[r2SCAN+rVV10] CdGa2SnAs4 [I-42m]: avg. Bader charge (Cd) = 0.53 e, avg. Bader charge (Ga) = 0.77 e, avg. Bader charge (Sn) = 0.83 e, avg. Bader charge (As) = -0.72 e
[r2SCAN+rVV10] K2PmInCl6 [R3]: formation energy per atom = -2.18 eV atom⁻¹
[r2SCAN+rVV10] Li2ZnI3Br [Pmn21, orthorhombic]: EFG tensor eigenvalue V_zz for Li = -0.026 ×10²¹ V/m², Li-site field-gradient asymmetry parameter = 0.98, absolute value of the nuclear quadrupole coupling constant of lithium = 0.025 MHz, highest Li NQR frequency = 0.014 MHz, EFG tensor eigenvalue V_zz for Zn = -0.38 ×10²¹ V/m², Zn-site field-gradient asymmetry parameter = 0.91
[DFT-r2SCAN] YSnSi [Cmcm, orthorhombic]: Bader volume averaged over Y sites = 16.4 Å3, Bader volume averaged over Sn sites = 28.3 Å3, Bader volume averaged over Si sites = 25.2 Å3
[DFT-r2SCAN] TiTaNbW [F-43m, cubic]: formation energy per atom = 0.00 eV atom⁻¹
[r2SCAN+rVV10] NdBr2Cl [Cmcm, orthorhombic]: average volume per atom = 28.7 Å³ per atom
[DFT-r2SCAN] ScRuGa [P-62m]: reflectance at a wavelength of 450 nm = 51 %, reflectance at a wavelength of 550 nm = 50 %, reflectance at a wavelength of 633 nm = 52 %, reflectance at a wavelength of 650 nm = 51 %
[DFT-HSE06] Gd5C6Cl3 [C2/m]: calculated electronic band gap = 0.00 eV
[DFT-r2SCAN] ZnGe2As3 [Cc, monoclinic]: formation energy per atom = -0.05 eV atom⁻¹
[DFT-r2SCAN] SrFe2In9 [P6/mmm]: G-modulus = 25.1 GPa, elastic modulus = 64.3 GPa, Poisson's ratio ν = 0.28, ρ = 7.11 g/cm3, B = 48.9 GPa, universal anisotropy index (5G_V/G_R + K_V/K_R − 6) = 0.27
[DFT-r2SCAN] Cu2HfTeSe2 [C2/m, monoclinic]: avg. Bader charge (Cu) = 0.26 e, avg. Bader charge (Hf) = 1.91 e, avg. Bader charge (Te) = -0.75 e, avg. Bader charge (Se) = -0.83 e
[r2SCAN+rVV10] CaAgBi2 [P4/mmm, tetragonal]: ρλ along the worst axis = 17.3 ×10⁻¹⁶ Ω m²
[r2SCAN+rVV10 shifted to the HSE06 gap] TlTaSe3 [Pnma, orthorhombic]: calculated onset–gap separation (E_onset − E_gap) = 0.19 eV, direct optical absorption onset E_onset at 10 μm⁻¹ = 1.05 eV, direct-transition absorption coefficient α(589 nm) = 8.6 per μm, ideal solar conversion efficiency of a 0.5 micron thick PV cell without phonon-assisted absorption = 18.1 %
[r2SCAN+rVV10] Cs2TlAgCl6 [Fm-3m]: N(E_F) with SOC = 0.03 per eV per atom
[DFT-r2SCAN] Y2NiIr3Ga4 [P-4m2, tetragonal]: plasma frequency ω_p = 4.21 eV, √⟨v_F²⟩ = 5.26 ×10⁵ m/s, product of resistivity and mean free path = 15.1 ×10⁻¹⁶ Ω m², ω_p,min = 3.33 eV, Drude plasma energy (maximum over directions) = 4.59 eV, ρλ product along the best axis = 12.3 ×10⁻¹⁶ Ω m²
[r2SCAN+U] FeInO3 [R-3]: E_above_hull = 54 meV atom⁻¹, ρ = 6.33 g/cm3